DFT results

Formula  Functional  Cell volume per atom [Å3/atom]
vacancy-ordered double perovskite Cs2PdBr6  DFT (PBEsol)  32.8